{"compound": "MoBi2O6", "space_group": "I-42m, No. 121", "method": "PBEsol+SOC", "mean electron mass [m_e]": 0.81}
{"compound": "CsSbTe2", "space_group": "R3m", "method": "DFT-PBEsol", "mean electron mass [m_e]": 0.14}
{"compound": "ZnGa2AsPO7", "space_group": "R3", "method": "DFT-PBEsol", "mean electron mass [m_e]": 0.66}
{"compound": "CaNaSbCl6", "space_group": "P312, No. 149", "method": "hybrid DFT (HSE06)", "mean electron mass [m_e]": 1.13}
{"compound": "Cs3PSeS2", "space_group": "Cc", "method": "DFT-PBEsol", "mean electron mass [m_e]": 0.62}
{"compound": "LiLuNiPb", "space_group": "F-43m", "system": "+0.5% biaxial strain in the (001) plane", "method": "DFT (LDA)", "remark": "doubtful: the gap is so narrow that the bands may be inverted", "mean electron mass [m_e]": 0.64}
{"compound": "C4H3BrN2", "space_group": "P2_1/c, No. 14", "system": "P = 1 GPa", "method": "HSE06+D3(BJ)", "mean electron mass [m_e]": 4.83}
{"compound": "rhombohedral perovskite CrLaO3", "system": "biaxially strained by +3% in the (10-10) plane", "method": "mBJ", "remark": "doubtful", "mean electron mass [m_e]": 1.18}
{"compound": "CaSrRb2AsP", "space_group": "Pm, No. 6", "system": "ε_[100] = +3%, uniaxial", "method": "DFT-PBEsol", "mean electron mass [m_e]": 0.23}
{"compound": "Zn2Cd2TeS3", "space_group": "Cm, No. 8", "method": "LDA+U", "mean electron mass [m_e]": 0.11}
{"compound": "Li2SrGeS3Se", "space_group": "Cm", "system": "on the lattice of Li2BaGeS3Se", "method": "DFT-PBEsol", "mean electron mass [m_e]": 0.44}
{"compound": "YSiNO2", "space_group": "Imma", "method": "DFT (r2SCAN)", "mean electron mass [m_e]": 0.58}